Relaxed structures from a DFT study of the reaction O-AlMe2* + O3 → O-AlMe(OOOMe)* (oxidant's insertion; following O-H* + AlMe3 → O-AlMe2* + CH4; the grafted Al is bonded to one O and one OH of the surface) on α-cristobalite SiO2(101) with 4.9 single silanols per nm²

They can include metastable forms and reference structures, such as a clean host or a free molecule. Learned potentials proposed many of the starting structures, and made any amorphous part.

A slab (AlC2H21O67Si32), relaxed in r2SCAN+rVV10 with the first 40 atoms held:
123
Lattice="12.8567 0 0 -2.0524 12.6918 0 0 0 25" pbc="T T F"
H 7.08 2.814 6
H 3.353 5.987 6
H -0.375 9.16 6
H 8.755 12.333 6
H 1.73 0.184 6.474
H 10.859 3.357 6.474
H 7.132 6.53 6.474
H 3.405 9.703 6.474
O 5.86 1.102 7.332
O 2.133 4.275 7.332
O 11.262 7.448 7.332
O 7.535 10.621 7.332
Si 6.589 2.542 7.355
Si 2.862 5.715 7.355
Si -0.866 8.888 7.355
Si 8.264 12.061 7.355
Si 2.254 0.295 7.843
O 9.267 0.518 7.774
Si 11.383 3.467 7.843
O 5.539 3.691 7.774
Si 7.656 6.64 7.843
O 1.812 6.864 7.774
Si 3.929 9.813 7.843
O 10.941 10.037 7.774
O 0 2.816 7.898
O 9.129 5.989 7.898
O 5.402 9.162 7.898
O 1.675 12.335 7.898
Si 5.232 0.017 8.345
O 2.383 1.84 8.29
Si 1.505 3.19 8.345
O 11.512 5.013 8.29
Si 10.634 6.363 8.345
O 7.785 8.186 8.29
Si 6.907 9.536 8.345
O 4.058 11.358 8.29
O 7.806 2.577 8.414
O 4.078 5.75 8.414
O 0.351 8.923 8.414
O 9.481 12.096 8.414
Si 1.645 8.062 8.846
Si 9.107 1.72 8.854
O 10.407 2.676 8.865
Si 5.377 4.894 8.857
O 6.681 5.848 8.864
O 2.953 9.014 8.865
Si 10.785 11.237 8.855
O -0.776 12.199 8.861
O 5.221 0.674 9.821
O 1.527 3.85 9.811
O 10.649 7.009 9.821
O 6.942 10.151 9.838
O 1.402 7.446 10.316
O 8.934 1.153 10.364
O 5.19 4.352 10.37
O 10.63 10.655 10.351
O 0.09 2.178 11.227
O 9.21 5.346 11.246
Si 4.553 0.428 11.269
Si 0.861 3.603 11.252
Si 9.992 6.768 11.269
O 5.48 8.507 11.281
Si 6.306 9.897 11.292
O 1.758 11.688 11.252
O -0.177 4.795 11.582
O 8.972 7.97 11.616
O 5.281 11.113 11.618
O 3.559 1.629 11.665
Si 1.916 7.656 11.832
Si 9.431 1.368 11.893
Si 5.652 4.538 11.913
Si -1.738 10.877 11.885
O 3.386 7 11.994
O 7.133 3.94 12.143
O 10.899 0.774 12.158
O 2.081 9.218 12.171
O -0.276 10.261 12.16
O -1.63 12.45 12.231
O 5.778 0.454 12.346
O 9.497 2.927 12.291
Si 12.46 1.137 12.378
O 2.025 3.651 12.365
Si 8.679 4.317 12.383
O 5.755 6.095 12.355
O 11.155 6.786 12.389
Si 4.887 7.455 12.359
O 7.449 9.925 12.43
Si 1.288 10.616 12.397
Si -0.391 5.909 12.742
Si 5.04 12.298 12.668
O 8.379 0.55 12.84
Si 3.314 2.773 12.803
O 0.892 6.892 12.827
Si 8.803 9.089 12.785
O 10.039 10.126 12.822
O 4.621 3.734 12.859
O -0.147 1.815 13.835
O 8.884 5.005 13.849
O 4.995 8.242 13.788
O 1.673 11.204 13.822
O 4.629 11.556 14.131
H 0.766 1.788 14.165
O 2.898 2.153 14.226
H 9.794 5.025 14.179
O -0.749 5.184 14.154
O 8.651 8.392 14.235
H 6.543 2.082 14.33
H -0.345 4.329 14.337
H 8.576 7.434 14.267
H 5.124 10.748 14.341
H 4.902 7.733 14.597
H 3.543 1.605 14.745
Al 2.874 11.533 15.014
O 4.652 0.559 15.349
C 6.885 2.385 15.322
H 7.18 3.434 15.295
H 7.72 1.767 15.659
H 3.252 9.237 16.063
O 5.812 2.335 16.256
C 3.207 10.265 16.437
O 5.469 0.992 16.488
H 4.134 10.461 16.983
H 2.401 10.288 17.175

A slab (AlC2H21O67Si32), relaxed in r2SCAN+rVV10 with the first 40 atoms held:
123
Lattice="12.8567 0 0 -2.0524 12.6918 0 0 0 25" pbc="T T F"
H 7.08 2.814 6
H 3.353 5.987 6
H -0.375 9.16 6
H 8.755 12.333 6
H 1.73 0.184 6.474
H 10.859 3.357 6.474
H 7.132 6.53 6.474
H 3.405 9.703 6.474
O 5.86 1.102 7.332
O 2.133 4.275 7.332
O 11.262 7.448 7.332
O 7.535 10.621 7.332
Si 6.589 2.542 7.355
Si 2.862 5.715 7.355
Si -0.866 8.888 7.355
Si 8.264 12.061 7.355
Si 2.254 0.294 7.843
O 9.266 0.518 7.774
Si 11.383 3.467 7.843
O 5.539 3.691 7.774
Si 7.656 6.64 7.843
O 1.812 6.864 7.774
Si 3.929 9.813 7.843
O 10.942 10.037 7.774
O 0 2.816 7.898
O 9.129 5.989 7.898
O 5.402 9.162 7.898
O 1.675 12.335 7.898
Si 5.232 0.017 8.345
O 2.383 1.84 8.29
Si 1.505 3.19 8.345
O 11.512 5.013 8.29
Si 10.634 6.363 8.345
O 7.785 8.186 8.29
Si 6.907 9.536 8.345
O 4.058 11.358 8.29
O 7.806 2.577 8.414
O 4.078 5.75 8.414
O 0.351 8.923 8.414
O 9.48 12.096 8.414
Si 1.65 8.063 8.85
Si 9.106 1.717 8.855
O 10.406 2.675 8.865
Si 5.379 4.895 8.853
O 6.681 5.85 8.863
O 2.952 9.02 8.863
Si 10.781 11.237 8.854
O -0.777 12.196 8.862
O 5.216 0.671 9.822
O 1.516 3.834 9.822
O 10.643 7.009 9.823
O 6.938 10.194 9.816
O 1.462 7.45 10.331
O 10.602 10.653 10.349
O 8.923 1.135 10.358
O 5.204 4.342 10.361
O 5.442 8.548 11.204
Si 6.25 9.949 11.244
Si 4.526 0.468 11.268
O 0.037 2.208 11.257
Si 0.834 3.618 11.263
O 9.184 5.369 11.259
Si 9.97 6.787 11.267
O 1.678 11.756 11.266
O 3.564 1.706 11.632
O -0.178 4.841 11.575
O 8.956 8.001 11.596
O 5.23 11.163 11.57
Si 9.394 1.357 11.895
Si 5.656 4.581 11.899
Si 1.925 7.716 11.86
Si 11.076 10.883 11.886
O 3.398 7.112 12.141
O 2.053 9.29 12.148
O 10.861 0.766 12.178
O 7.12 3.965 12.186
O -0.324 10.265 12.166
O -1.672 12.457 12.221
O 9.474 2.925 12.254
O 5.787 6.152 12.262
O 5.732 0.478 12.364
Si 12.418 1.142 12.391
O 1.984 3.657 12.396
Si 8.676 4.321 12.392
O 11.128 6.815 12.396
Si 4.937 7.518 12.358
O 7.39 9.974 12.388
Si 1.231 10.665 12.401
Si -0.399 5.955 12.733
Si 8.727 9.127 12.741
Si 4.989 12.308 12.676
O 8.334 0.554 12.841
Si 3.315 2.822 12.794
O 4.585 3.832 12.845
O 0.87 6.952 12.823
O 9.994 10.124 12.827
O 5.172 8.258 13.8
O 1.591 11.237 13.836
O -0.183 1.792 13.859
O 8.942 4.966 13.864
O -0.757 5.232 14.149
O 4.558 11.461 14.074
H 0.727 1.754 14.19
O 2.976 2.178 14.227
H 9.865 4.961 14.159
H 6.063 8.167 14.167
O 8.36 8.425 14.164
H 4.97 10.585 14.177
H -0.288 4.423 14.377
H 8.847 7.638 14.425
H 3.644 1.636 14.719
H 5.856 2.96 14.883
H 7.633 3.058 14.996
Al 2.835 11.492 15.008
O 4.71 0.533 15.36
C 6.727 2.714 15.493
O 6.888 1.304 15.604
H 3.379 9.192 15.966
O 5.764 0.801 16.324
C 3.118 10.169 16.386
H 6.651 3.168 16.482
H 2.213 10.02 16.981
H 3.914 10.452 17.079
